{"formula": "gas-phase oxidative addition IrCp(CO) + SiH4 → IrH(SiH3)Cp(CO)", "xc": "ωB97X-D3(BJ)", "separation in the product of the silicon and hydrogen atoms whose bond was cleaved [Å]": 2.51, "MBO of the broken Si–H bond in the product": 0.09, "new Ir–Si bond length in the product [Å]": 2.34, "Mayer bond index for the Ir-Si bond formed in the product": 0.94, "new Ir–H bond length in the product [Å]": 1.58, "Mayer bond index for the Ir-H bond formed in the product": 0.83}